First-principles data

Compound  Theory  Remark  k_AF (T = 300 K) [W/m·K]  Thermal diffusivity coefficient at 300 K [mm²/s]
glassy (HfO2)0.55(SiO2)0.45  r2SCAN+rVV10  a learned potential made the glass; this method failed its lab check; its conductivities tend to be low  0.605  0.287
amorphous In53Sn34Ga13 oxide  r2SCAN+rVV10  a learned potential made the glass; this method failed its lab check; its conductivities tend to be low  0.783  0.318